When monoclinic ordered Mg0.5Hg0.5Se (space group Cm, no. 8) is calculated with r2SCAN+SOC (remark: The undoped crystal's own electrons and holes change the coefficient by 10 μV/K or more up to 10¹⁸ per cm³ at 900 K, and the second set's often at heavier doping and lower temperature too. Those values hang on the gap, and on giving electrons and holes the same relaxation time. r2SCAN usually makes a gap too narrow. HSE06 gives these bands a gap of 1.43 eV), the intrinsic carrier density at 600 K is 1.2e+15 cm⁻³ and the intrinsic carrier density at 900 K is 6.6e+16 cm⁻³.
When orthorhombic CaLiSb (space group Pnma, no. 62) is calculated with HSE06+SOC, the intrinsic carrier density at 600 K is 1.3e+15 cm⁻³ and the intrinsic carrier density at 900 K is 8.3e+16 cm⁻³.
When orthorhombic In2Ca2O5 (space group Ima2, no. 46) is calculated with r2SCAN+SOC, the intrinsic carrier density at 900 K is 5.2e+15 cm⁻³.
When orthorhombic CdLaCsTe3 (space group Cmcm, no. 63) is calculated with r2SCAN+SOC, the intrinsic carrier density at 900 K is 8.3e+14 cm⁻³.
When orthorhombic Ag5PO4F2 (space group Amm2, no. 38) is calculated with HSE06+SOC, the intrinsic carrier density at 900 K is 1.6e+16 cm⁻³.
When orthorhombic ScBiO4 (space group Cmmm, no. 65) is calculated with HSE06+SOC, the intrinsic carrier density at 900 K is 8e+14 cm⁻³.
We ran HSE06+SOC on Y3InC (space group Pm-3m) and found that its intrinsic carrier density at 300 K is 6.7e+19 cm⁻³, its intrinsic carrier density at 600 K is 1e+20 cm⁻³ and its intrinsic carrier density at 900 K is 1.6e+20 cm⁻³.
When tetragonal ZnBiO2F (space group P4mm, no. 99) is calculated with r2SCAN+SOC, the intrinsic carrier density at 900 K is 2.9e+16 cm⁻³.
When orthorhombic AuCsTe (space group Pmma, no. 51) is calculated with r2SCAN+SOC, the intrinsic carrier density at 900 K is 1.7e+16 cm⁻³.
When tetragonal BaSi2P2 (space group P42mc, no. 105) is calculated with HSE06+SOC, the intrinsic carrier density at 900 K is 1.7e+16 cm⁻³.
We ran HSE06+SOC on tetragonal MgCu2SiTe4 (space group I-42m, no. 121) and found that its intrinsic carrier density at 900 K is 1.3e+16 cm⁻³.
We ran r2SCAN+SOC on cristobalite-like germanium diselenide (space group I-42d, no. 122) and found that its intrinsic carrier density at 900 K is 2.8e+15 cm⁻³.
When orthorhombic TaBa2O3N (space group Cmcm, no. 63) is calculated with r2SCAN+SOC, the intrinsic carrier density at 900 K is 2.1e+16 cm⁻³.
We ran r2SCAN+SOC on triclinic W2CuLaO8 (space group P-1, no. 2) (remark: The undoped crystal's own electrons and holes change the coefficient by 10 μV/K or more up to 10¹⁸ per cm³ at 900 K, and the second set's often at heavier doping and lower temperature too. Those values hang on the gap, and on giving electrons and holes the same relaxation time. r2SCAN usually makes a gap too narrow. HSE06 gives these bands a gap of 2.64 eV) and found that its intrinsic carrier density at 900 K is 1.9e+17 cm⁻³.
We ran r2SCAN+SOC on TmSb (space group Fm-3m) (remark: The undoped crystal's own electrons and holes change the coefficient by 10 μV/K or more up to 10²¹ per cm³ at 300 K, up to 10²¹ at 600 K and up to 10²¹ at 900 K, and the second set's often at heavier doping and lower temperature too. Those values, of which some even have their sign reversed, hang on the overlap, and on giving electrons and holes the same relaxation time. r2SCAN can close a real gap. In the DFT code and without spin-orbit coupling, HSE06 gives these bands no gap) and found that its intrinsic carrier density at 300 K is 5.1e+20 cm⁻³, its intrinsic carrier density at 600 K is 5.2e+20 cm⁻³ and its intrinsic carrier density at 900 K is 5.5e+20 cm⁻³.
We ran HSE06+SOC on YbMg2Sb2 (space group P-3m1) and found that its intrinsic carrier density at 600 K is 5.5e+16 cm⁻³ and its intrinsic carrier density at 900 K is 1.5e+18 cm⁻³.